| Compound | Space group | System | Functional | Result |
|---|---|---|---|---|
| TaSiTe | P4/nmm | sheet, 3 layers | r²SCAN+D3(BJ) | mean nearest-neighbor separation 2.661 Å; separation of the outermost nuclei along the surface normal 27.00 Å; mean interlayer distance 10.10 Å |
| NbW3Mo8 intermetallic | Cmmm | (010) surface, 14.1 Å thick layer | r2SCAN | work function φ 4.1 eV |